MS0 run on CsKNb2O6 in Amm2, #38, in the RbKNb2O6 lattice finished: computed smallest direct gap = 3.376 eV
TPSS run on Ga7AlAs2Sb6 in Pm, +2.4% biaxial strain in the (001) plane, other dimensions held finished: computed band gap = 0.00 eV
HSE12s run on AgCoCuIr in Pmm2, #25 (remark: doubtful: it relaxed to a cell whose proportions differ from the given one's by over 8%) finished: computed band gap = 0.00 eV
r2SCAN meta-GGA run on Co3W in Pm-3n, #223 finished: density of states within about 0.2 eV of the Fermi level = 0.721 states/eV per atom, spin polarisation near the Fermi level = -87.49 %, shear modulus (Hill average) = 81.94 GPa, Young's modulus (Hill average) = 222.9 GPa, elastic constant C11 = 398.0 GPa, elastic constant C12 = 198.9 GPa